Pb2PdCl6 in P21/c was studied in r2SCAN+rVV10, where its average on-site force constant of Pb equals 53 N/m, its average on-site force constant of Pd equals 221 N/m and its average on-site force constant of Cl equals 70 N/m.
Mn2TiO6 in P-31m was studied in r2SCAN+U, where its average on-site force constant of Mn equals 449 N/m, its average on-site force constant of Ti equals 231 N/m and its average on-site force constant of O equals 236 N/m.
Within r²SCAN, KCu(CO3)F in Pmc21 is found to have an average on-site force constant of K of 52 N/m, an average on-site force constant of Cu of 219 N/m, an average on-site force constant of C of 886 N/m, an average on-site force constant of O of 406 N/m and an average on-site force constant of F of 78 N/m.
ordered AuIn0.5Ga0.5O3 in C2/c was studied in r²SCAN, where its average on-site force constant of Au equals 482 N/m, its average on-site force constant of In equals 197 N/m, its average on-site force constant of Ga equals 233 N/m and its average on-site force constant of O equals 242 N/m.
Within r2SCAN+U, Mg6NiMnO8 in P4/mmm is found to have an average on-site force constant of Mg of 178 N/m, an average on-site force constant of Ni of 187 N/m, an average on-site force constant of Mn of 194 N/m and an average on-site force constant of O of 184 N/m.
RbAuCl4 in C2/c was studied in r2SCAN+rVV10, where its average on-site force constant of Rb equals 27 N/m, its average on-site force constant of Au equals 309 N/m and its average on-site force constant of Cl equals 93 N/m.
Within r²SCAN, ZnMn2S4 in Fd-3m is found to have an average on-site force constant of Zn of 93 N/m, an average on-site force constant of Mn of 129 N/m and an average on-site force constant of S of 108 N/m.
Within r2SCAN+U, GeMoO4 in I41md is found to have an average on-site force constant of Ge of 341 N/m, an average on-site force constant of Mo of 478 N/m and an average on-site force constant of O of 249 N/m.
EuClF in P4/nmm was studied in r²SCAN, where its average on-site force constant of Eu equals 103 N/m, its average on-site force constant of Cl equals 55 N/m and its average on-site force constant of F equals 77 N/m.
Ni5(SeO3)4Br2 in P-1 was studied in r2SCAN+U, where its average on-site force constant of Ni equals 168 N/m, its average on-site force constant of Se equals 541 N/m, its average on-site force constant of Br equals 49 N/m and its average on-site force constant of O equals 248 N/m.
Ga3AlSe4 in P63mc was studied in r2SCAN+rVV10, where its average on-site force constant of Ga equals 153 N/m, its average on-site force constant of Al equals 159 N/m and its average on-site force constant of Se equals 133 N/m.
SrCaPb in Pnma was studied in r²SCAN, where its average on-site force constant of Sr equals 42 N/m, its average on-site force constant of Ca equals 59 N/m and its average on-site force constant of Pb equals 59 N/m.